[PET-OMAD-S (machine-learned potential)] Ga4Ti2Lu in I4/mmm: mean atomic volume = 16.8 Å³ per atom